{"formula": "ScBN2", "sg": "Cm", "xc": "DFT (PBEsol)", "shortest N nearest-neighbour distance [Å]": 1.416, "first-shell N bond distance (max.) [Å]": 2.295}
{"formula": "SiGe5N8", "sg": "Pm", "xc": "DFT (PBE)", "shortest N nearest-neighbour distance [Å]": 1.747, "first-shell N bond distance (max.) [Å]": 1.888}
{"formula": "Y3In2Al3N8", "sg": "Cm", "xc": "DFT (PBEsol)", "shortest N nearest-neighbour distance [Å]": 2.058, "first-shell N bond distance (max.) [Å]": 2.480}
{"formula": "Ga2B3N3P2", "sg": "Cm", "xc": "DFT (PBE)", "shortest N nearest-neighbour distance [Å]": 1.519, "first-shell N bond distance (max.) [Å]": 1.847}
{"formula": "HfZr2Ti2N5", "sg": "C2/m", "xc": "DFT (PBE)", "shortest N nearest-neighbour distance [Å]": 2.164, "first-shell N bond distance (max.) [Å]": 2.303}
{"formula": "Ge2HfN4", "sg": "Cc", "xc": "DFT (PBEsol)", "shortest N nearest-neighbour distance [Å]": 1.788, "first-shell N bond distance (max.) [Å]": 2.070}
{"formula": "Al7GaN4P4", "sg": "Pm", "xc": "DFT (PBEsol)", "shortest N nearest-neighbour distance [Å]": 1.923, "first-shell N bond distance (max.) [Å]": 2.139}
{"formula": "Ti3N2O3", "sg": "Cm", "xc": "r2SCAN meta-GGA", "shortest N nearest-neighbour distance [Å]": 1.972, "first-shell N bond distance (max.) [Å]": 2.121}
{"formula": "InGa5N6", "sg": "Cm", "xc": "r2SCAN meta-GGA", "shortest N nearest-neighbour distance [Å]": 1.909, "first-shell N bond distance (max.) [Å]": 2.150}
{"formula": "HfZrCN", "sg": "P2/m", "xc": "DFT (PBEsol)", "shortest N nearest-neighbour distance [Å]": 2.298, "first-shell N bond distance (max.) [Å]": 2.304}
{"formula": "Hf2WMoN4", "sg": "C2/m", "xc": "r2SCAN meta-GGA", "shortest N nearest-neighbour distance [Å]": 2.204, "first-shell N bond distance (max.) [Å]": 2.262}
{"formula": "Sc5AlN6", "sg": "C2/m", "xc": "DFT (PBE)", "shortest N nearest-neighbour distance [Å]": 2.150, "first-shell N bond distance (max.) [Å]": 2.271}
{"formula": "Ga3AlB2N6", "sg": "Cm", "xc": "r²SCAN+D3(BJ)", "shortest N nearest-neighbour distance [Å]": 1.384}
{"formula": "HfTi3N4", "sg": "C2/m", "xc": "r2SCAN meta-GGA", "shortest N nearest-neighbour distance [Å]": 2.087, "first-shell N bond distance (max.) [Å]": 2.228}
{"formula": "TaNb2N3", "sg": "Cm", "xc": "DFT (PBE)", "shortest N nearest-neighbour distance [Å]": 2.222, "first-shell N bond distance (max.) [Å]": 2.247}
{"formula": "ZrTi5N6", "sg": "C2/m", "xc": "r2SCAN meta-GGA", "shortest N nearest-neighbour distance [Å]": 2.079, "first-shell N bond distance (max.) [Å]": 2.209}